{"compound": "Sr5N2Se2", "space_group": "C2/m", "system": "+3% biaxial strain in the (001) plane, other dimensions held", "method": "HSE06", "me* [m_e]": 0.26}
{"compound": "InSiO3", "space_group": "P-31m, #162", "method": "LDA", "me* [m_e]": 0.31}
{"compound": "InRbP", "space_group": "C2/m, #12", "method": "r2SCAN", "remark": "doubtful", "me* [m_e]": 0.34}
{"compound": "TaScN2O", "space_group": "P4mm, #99", "method": "LDA", "me* [m_e]": 0.28}